Simulation summary

| Crystal | Space group | System | Method | Lowest zone-centre optic mode frequency (negative when imaginary) [cm⁻¹] |
|---|---|---|---|---|
| trigonal Ru₂Al₃ | P3̄m1 | same cell size and shape as Al₃Ni₂ | HSE | 172.3 |